[DFT (r2SCAN)] a-In–Ga–Zn–O with cation ratio In:Ga:Zn = 10:1:1, O atom (neighbours In at 2.10 Å (which has 5 O), In at 2.10 Å (5 O), In at 2.19 Å (6 O)), pristine, quenched model 2 (remark: not checked against measurements; a learned potential made the glass): ΔE_B(O 1s, initial state) with respect to the pristine-film O average = -0.22 eV
[DFT (r2SCAN)] amorphous InZnO_x (In/Zn = 1/3), O atom (bonded to 2 In and 2 Zn; 2.85 Å from the defect) at an O vacancy (charge 0; the missing O was bonded to 4 Zn; nearest metals Zn at 1.5 Å, Zn at 1.9 Å, Zn at 2.2 Å, Zn at 2.3 Å and Zn at 3.3 Å) (remark: not checked against measurements; a learned potential made the glass; includes a lasting rearrangement of the glass; with the core hole its sign may differ): ΔE_B(O 1s, initial state) with respect to the pristine-film O average = -0.01 eV, initial-state chemical shift of the O 1s XPS binding energy from the same atom's defect-free value = 0.20 eV